First-principles data

* tetragonal Cu2AgSb (P4/mmm): PET-OMat-S (machine-learned potential) lowest optical phonon at the zone centre (negative if imaginary) 54.76 cm⁻¹
* rhombohedral AuNi2IO6 (R3): DFT (PBEsol) lowest optical phonon at the zone centre (negative if imaginary) -36.79 cm⁻¹
* Nb2Co2GeTi (Pmc21): MACE-MPA-0 (machine-learned potential) lowest optical phonon at the zone centre (negative if imaginary) 57.08 cm⁻¹
* orthorhombic HgMg2Te3 (Imm2): AM05 lowest optical phonon at the zone centre (negative if imaginary) 32.52 cm⁻¹
* ZnCl2, sheet, +0.75% biaxial strain in its plane: PBEsol+U lowest optical phonon at the zone centre (negative if imaginary) 128.2 cm⁻¹
* monoclinic Fe3MnCo2Ni6 (Pm): PET-OMat-S (machine-learned potential) lowest optical phonon at the zone centre (negative if imaginary) 99.44 cm⁻¹
* orthorhombic IrPt2Cu3 (Pmmm): DFT (r2SCAN) lowest optical phonon at the zone centre (negative if imaginary) 75.32 cm⁻¹
* trigonal CrW3C2N2 (P3m1): hybrid DFT (HSE06) lowest optical phonon at the zone centre (negative if imaginary) 103.3 cm⁻¹
* In2ScB2N5 (Cm): PET-MAD-S 1.6 (machine-learned potential) lowest optical phonon at the zone centre (negative if imaginary) -262.2 cm⁻¹
* orthorhombic Ga10N8AsP (C222): PET-MAD-S 1.6 (machine-learned potential) lowest optical phonon at the zone centre (negative if imaginary) 82.13 cm⁻¹
* Ti5Zn2Al (I4/mmm): DFT (PBEsol) lowest optical phonon at the zone centre (negative if imaginary) 148.8 cm⁻¹
* tetragonal ScTi4Al5 (P4/mmm): PET-OMat-S (machine-learned potential) lowest optical phonon at the zone centre (negative if imaginary) 83.33 cm⁻¹
* tetragonal CO2 (P42/mnm): SevenNet-l3i5+D3(BJ) (machine-learned potential) lowest optical phonon at the zone centre (negative if imaginary) 87.85 cm⁻¹
* monoclinic GaSbO4 (C2/m): CHGNet 0.3.0+D3(BJ) (machine-learned potential) lowest optical phonon at the zone centre (negative if imaginary) 70.24 cm⁻¹
* tetragonal PdPb3P4 (I-42m): SevenNet-l3i5 (machine-learned potential) lowest optical phonon at the zone centre (negative if imaginary) 48.52 cm⁻¹
* tetragonal Zr4V5 (I4/mmm): PET-OMat-S (machine-learned potential) lowest optical phonon at the zone centre (negative if imaginary) 49.99 cm⁻¹
* FeNi6Cu (P4/mmm): DFT (r2SCAN) lowest optical phonon at the zone centre (negative if imaginary) 156.5 cm⁻¹
* orthorhombic LaFeCuAl5 (Imm2): MACE-MPA-0 (machine-learned potential) lowest optical phonon at the zone centre (negative if imaginary) 86.01 cm⁻¹
* monoclinic Ga5Al3P6As2 (Cm): PET-OMat-S (machine-learned potential) lowest optical phonon at the zone centre (negative if imaginary) 64.52 cm⁻¹
* hexagonal TlRbLa2O4 (P-6m2): DFT (r2SCAN) lowest optical phonon at the zone centre (negative if imaginary) 32.15 cm⁻¹
* NiAl3 (Pmmm), +1.6% biaxial strain in the (001) plane: EAM (force field) lowest optical phonon at the zone centre (negative if imaginary) 141.4 cm⁻¹
* RuGeO4 (Cmmm): BEEF-vdW lowest optical phonon at the zone centre (negative if imaginary) 148.8 cm⁻¹
* GeBi2S4 (I-4m2): DFT (PBEsol) lowest optical phonon at the zone centre (negative if imaginary) -125.8 cm⁻¹
* Na2MgCl2Br2 (Cmmm): DFT (r2SCAN) lowest optical phonon at the zone centre (negative if imaginary) 77.27 cm⁻¹